First-principles data

Crystal & Symmetry & Method & Result \\
\hline
MnPd9Al2 & P4/mmm & r2SCAN & Mn 3d orbital occupancy per atom 5.4; centroid of the occupied Mn 3d PDOS (EF = 0) -2.95 eV; Pd 4d orbital occupancy per atom 9.3; centroid of the occupied Pd 4d PDOS (EF = 0) -2.81 eV; Al 3p orbital occupancy per atom 1.9; centroid of the occupied Al 3p PDOS (EF = 0) -3.94 eV \\
CsK2BiI6 & R3 & r²SCAN+rVV10 & calculated minimum direct band gap 3.41 eV; calculated Eg (with SOC) 2.23 eV \\
ordered MnGa0.25Al0.75 & Pmmm & r2SCAN & Al 3p orbital occupancy per atom 2.5; centroid of the occupied Al 3p PDOS (EF = 0) -3.72 eV \\
Ba3HfTa4O15 & Pc & HSE06 & calculated energy gap 3.87 eV \\
CuPd4Se8 & F-43m & r2SCAN & distance between the nearest copper and selenium atoms 2.40 Å; distance between the nearest palladium and selenium atoms 2.50 Å \\
Zr6AgIn & Pm-3 & r2SCAN & bulk modulus 103 GPa \\
HfFeIn5 & P4/mmm & r2SCAN & E_f -0.03 eV per atom \\
Ag2Ta2O3F6 & P212121 & r2SCAN & electron effective mass m* 12.00 m_0 \\
CdSiAsP & Cc & r2SCAN & electron effective mass m* 0.37 m_0 \\
Fe13Si3 & Pm-3m & r2SCAN & ratio of absorption cross-section to particle volume for a small sphere suspended in water at wavelengths of 400 to 700 nm 15 μm²/μm³; ratio of absorption cross-section to particle volume for a small sphere suspended in water at wavelengths of 700 to 1350 nm 5.7 μm²/μm³ \\
RhPt4In & C2/m & r2SCAN & E_f -0.24 eV per atom \\
BaLaMg2Ru & P4/mmm & r2SCAN & La quadrupolar coupling constant CQ (absolute value) 84.6 MHz; highest pure quadrupole resonance frequency of lanthanum 18.1 MHz; electric field gradient Vzz at Mg -3.11 ×10²¹ V/m²; EFG asymmetry parameter η at the Mg site 0.18; Mg quadrupolar coupling constant CQ (absolute value) 15.0 MHz; highest pure quadrupole resonance frequency of magnesium 4.47 MHz \\